First-principles data

reactant complex (RC) for the ligand-exchange reaction TaH(CH3O)4 + AlH3 → TaH2(CH3O)3 + AlH2(CH3O) in the gas phase, in the singlet electronic state by ωB97X-D3(BJ) => tantalum–oxygen distance for the bond that the reaction cleaves 1.89 Å, Mayer bond order (MBO) of the Ta–O bond cleaved during the reaction 1.11, aluminum–hydrogen distance for the bond that the reaction cleaves 1.68 Å, Mayer bond order (MBO) of the Al–H bond cleaved during the reaction 0.56, tantalum–hydrogen distance for the bond that the reaction forms 2.02 Å, tantalum-hydrogen bond order from Mayer analysis for the bond that the reaction forms 0.37